DFT results

Crystal & Space group & Method & Remark & Largest atomic moment [μB] & Magnetisation [T] & Lead of parallel spins over the best other order [meV per magnetic atom] \\
\hline
Cs$_{2}$NbF$_{6}$ & P$\bar{3}$m1 & r2SCAN meta-GGA & the magnetic order is undecided & 0.49 & 0.00 & -1 \\
Ce3AsS3 & P213 & r2SCAN meta-GGA & the magnetic order is undecided & 0.99 & 0.21 & 0.0 \\